MACE-MPA-0 (machine-learned potential) gives Sc6AsP2Sb3 (C2/m) an energy of formation of -1.2 eV/atom.